[r2SCAN+rVV10 with HSE06 band edges] cesium tetrathioarsenate (Cs3AsS4) in Pnma, point defect S(As): unpaired electrons (charge +1) = 0.00, unpaired electrons (charge 0) = 1, unpaired electrons (charge -1) = 0.00
[r2SCAN with HSE06 band edges] S1 Sc2 Se2 in C2/m, point defect Fe(Sc), 4g site at (0, 0.34, 0): unpaired electrons (charge +1) = 4, unpaired electrons (charge 0) = 5, unpaired electrons (charge -1) = 4
[r2SCAN+rVV10 with HSE06 band edges] ordered Mg0.4Cd0.6Te0.2S0.8 in I-4m2, point defect F(Te): unpaired electrons (charge +1) = 0.00, unpaired electrons (charge 0) = 1, unpaired electrons (charge -1) = 0.00
[r2SCAN+rVV10 with HSE06 band edges] Rb5LiO2Te in P4/mmm, no. 123, Rb on the Li site: unpaired electrons (charge +1) = 1, unpaired electrons (charge 0) = 0.00
[r2SCAN with HSE06 band edges] orthorhombic LaInO3 in Pnma, Mg on In's site: unpaired electrons (charge +1) = 0.00, unpaired electrons (charge 0) = 1, unpaired electrons (charge -1) = 0.00
[r2SCAN with HSE06 band edges] zinc blende Ge0.5Si0.5, point defect W(i): unpaired electrons (charge +1) = 1, unpaired electrons (charge 0) = 0.00
[r2SCAN+rVV10 with HSE06 band edges] CdInPSe in R3m, Cr on In's site (remark: further charges may be stable): unpaired electrons (charge +1) = 2, unpaired electrons (charge 0) = 3, unpaired electrons (charge -1) = 4
[r2SCAN with HSE06 band edges] BGO (bismuth germanate), point defect Ge(i): unpaired electrons (charge +4) = 0.00, unpaired electrons (charge +2) = 0.00, unpaired electrons (charge 0) = 0.00, unpaired electrons (charge -2) = 0.00, unpaired electrons (charge -3) = 1, unpaired electrons (charge -4) = 0.00